Task: estimate the r2SCAN result for a Zn atom (bonded to 5 O; to 4 O without the defect; 2.75 Å from the defect) at interstitial H (charge -1; as a hydroxyl; nearest metals Ga at 2.2 Å, Ga at 2.5 Å, Ga at 2.7 Å, Zn at 2.8 Å and In at 3.0 Å) in InGaZnO4 (amorphous) (remark: such values missed their lab check; a learned potential made the glass; metals trap two of the electrons, and in HSE06 such forms are almost never as stable as charge +1; includes a lasting rearrangement of the glass).
Answer: electric quadrupole interaction constant C_Q(⁶⁷Zn) -14.9 MHz and η (EFG) 0.41

Q: What does r²SCAN on r²SCAN+rVV10 geometries give for an O atom (in a molecule with no bond to the surface; bonded to C and Si; accepting an H bond from O) of intact adsorbed SiMe3(OEt) on α-cristobalite SiO2 (101) with silanol number αOH = 4.9 nm⁻² (single silanols) (adsorbate coverage of 0.61 per nm²)?
A: The Bader atomic charge q(O) in the electronic ground state is -1.39 e, the Bader charge of O with the core hole (hole charge included) is -0.80 e and the Bader electrons gained by the adsorbate upon core-hole creation (overestimates the charge transfer) is 0.08.